Simulation summary

DFT-r2SCAN predicts that crystalline silicon (Fd-3m) with 3.9×10²⁰ cm⁻³ of lead impurities occupying 0.781% of the lattice sites (periodic dopants in charge state q = 0, undoped lattice parameters from r2SCAN) has a mean linear lattice strain if the cell were freed of 0.191 % and a linear lattice strain per dopant density of 4.92 Å³.

DFT-r2SCAN predicts that Ga-substituted InP (F-43m, In-site dopant fraction 6.25%, dopant concentration 1.2×10²¹ cm⁻³) (periodic doping with neutral atoms, cell held at the pristine r2SCAN+rVV10 size and shape) (remark: not checked against measurements) has a mean linear lattice strain if the cell were freed of -0.479 %, a linear lattice strain per dopant density of -3.91 Å³ and a calculated change in the band gap from the dopants' lattice strain alone of 0.084 eV.

DFT-r2SCAN predicts that wz-CdSe (P6_3mc) with 2.78% In substitution on the Cd sublattice, 4.9×10²⁰ cm⁻³ (periodic doping with neutral atoms, cell held at the pristine r2SCAN+rVV10 size and shape) (remark: not checked against measurements) has a mean linear lattice strain if the cell were freed of 0.174 %, a lattice strain along c if the cell were freed of 0.255 %, a lattice strain perpendicular to c if the cell were freed of 0.134 %, a linear lattice strain per dopant density of 3.57 Å³ and a calculated change in the band gap from the dopants' lattice strain alone of -0.015 eV.

DFT-r2SCAN gives Ge (Fd-3m) with Ti on 0.781% of the Ge sites (3.4×10²⁰ cm⁻³) (periodic array of neutral dopants, at the undoped r2SCAN lattice) a mean linear lattice strain if the cell were freed of 0.083 % and a linear lattice strain per dopant density of 2.44 Å³.